Within r²SCAN, HfAuCuIn (space group F-43m) is found to have a density of 12.99 g/cm³, a mean distance to the nearest neighbour of 2.844 Å, a lattice constant a of 6.567 Å and a mean distance from the Au site to its 8 nearest neighbours of 2.844 Å.
MgCd2S3 (space group Imm2) was studied in GGA-PBEsol, where its density equals 3.983 g/cm³, its mean distance to the nearest neighbour equals 2.470 Å, its lattice constant a equals 4.089 Å, its lattice constant b equals 12.24 Å, its lattice constant c equals 5.754 Å and its mean distance from the Mg site to its 4 nearest neighbours equals 2.445 Å.